{"compound": "w-AlN", "system": "S–Hf complex (S_{N}–Hf_{Al}), charge +1, spin 1/2, about Cs symmetry, nucleus: Al with 4 N at 1.86 to 1.90 Å, 3.23 Å from the atom with the most spin, mean of 2 alike", "method": "PBEsol on HSE06 geometries", "remark": "the isotropic part lacks core polarization", "isotropic ²⁷Al HFCC [MHz]": 5.49, "²⁷Al anisotropic hyperfine constant b (A∥ = a + 2b) [MHz]": 0.85}
{"compound": "alpha-Al2O3", "space_group": "R-3c", "system": "C on O's site next to C on O's site, charge +1, spin 1/2, about C1 symmetry, nucleus: Al with 3 O at 1.74 to 1.80 Å and 2 C at 2.02 to 2.06 Å, 2.02 Å from the atom with the most spin", "method": "r2SCAN on HSE06 geometries", "remark": "the isotropic part lacks core polarization", "isotropic ²⁷Al HFCC [MHz]": 16.2, "²⁷Al anisotropic hyperfine constant b (A∥ = a + 2b) [MHz]": 2.82}